DFT results

NbSiC2 (P63mc), neutral Si vacancy, 32-atom cell, from the pure elements by DFT-PBE (remark: doubtful: it includes the strain energy of another functional's geometry) => formation energy 4.05 eV